crystal, symmetry, system, functional, result
ordered PtGe0.5Si0.5, Cm, lattice parameters set to Sn2GeSi values, WC, density of states within about 0.2 eV of the Fermi energy 0.424 states/eV per atom
MoPt4, I4/m, "+1% biaxial strain parallel to (001), zero out-of-plane strain", mBEEF, density of states within about 0.2 eV of the Fermi energy 0.899 states/eV per atom; E(ε) − E(0) 5.744 meV per atom; average in-plane stress (tensile positive) 6.327 GPa